DFT results

According to r²SCAN+D3(BJ), NbPt₂SSe₅ (No. 156) has a formation enthalpy of -0.63 eV per atom.